Computed values

PBE predicts that Hf2VRh(110) surface in P4/mmm, #123 (film thickness 4.5 Å) (remark: doubtful: it includes the strain energy of another functional's geometry) has a surface energy per unit area of 1.8 J/m2.
LDA gives L10 PdPt(101) surface (film thickness 6.7 Å) (remark: doubtful: it includes the strain energy of another functional's geometry) a surface energy per unit area of 2.2 J/m2.
MACE-MPA-0 (machine-learned potential) predicts that AlInCO(11-20) surface in P3m1, #156 (film thickness 8.7 Å) has a surface energy per unit area of 0.0 J/m2.
PBE+D3 predicts that ZnHgSTe(11-20) surface in P3m1, #156 (film thickness 8.6 Å) (remark: doubtful: it includes the strain energy of another functional's geometry) has a surface energy per unit area of 0.4 J/m2.
WC predicts that WMoN(110) surface in I41md, #109 (film thickness 4.5 Å) (remark: doubtful: it includes the strain energy of another functional's geometry) has a surface energy per unit area of 3.0 J/m2.
r2SCAN gives Cd2HgSeTe2(11-20) surface in P3m1, #156 (film thickness 4.5 Å) (remark: doubtful: it includes the strain energy of another functional's geometry) a surface energy per unit area of 0.2 J/m2.
PBE predicts that the (0001) surface of C40 TaSi2 in P6422 (11.0 Å film) has a surface energy per unit area of 2.3 J/m2.
r2SCAN gives TaWSi4(010) surface in Cmmm, #65 (film thickness 12.0 Å) a surface energy per unit area of 2.3 J/m2.
r2SCAN gives Y2AlSi2(100) surface in Immm, #71 (film thickness 6.1 Å) a surface energy per unit area of 1.5 J/m2.
PBE predicts that NbRuAl2(100) surface in I-4m2, #119 (film thickness 3.9 Å) (remark: doubtful: it includes the strain energy of another functional's geometry) has a surface energy per unit area of 1.7 J/m2.
rSCAN predicts that K2NiF4-type K2MnF4(001) surface (film thickness 19.7 Å) (remark: doubtful: it includes the strain energy of another functional's geometry) has a surface energy per unit area of 0.2 J/m2.
PET-OMAD-S+D3(BJ) (machine-learned potential) predicts that the (010) surface of Ga4Al2Sb3As3 in Cm (18.8 Å film) has a surface energy per unit area of 0.8 J/m2.
PET-OMAD-S (machine-learned potential) gives B1 SrS(001) surface (film thickness 11.8 Å) a surface energy per unit area of 0.4 J/m2.
MACE-MPA-0 (machine-learned potential) predicts that SiO2(110) surface in C2221, #20 (film thickness 4.3 Å) has a surface energy per unit area of 0.6 J/m2. As measured, SiO2 (phase not stated) has a mean surface energy of 0.287 J/m².
r2SCAN gives Zr3C2N(10-10) surface in P-31m, #162 (film thickness 14.6 Å) (remark: doubtful: it includes the strain energy of another functional's geometry) a surface energy per unit area of 2.8 J/m2.
PET-OMat-S+D3(BJ) (machine-learned potential) gives BaSrO2(11-20) surface in R-3m, #166 (film thickness 7.6 Å) a surface energy per unit area of 1.0 J/m2.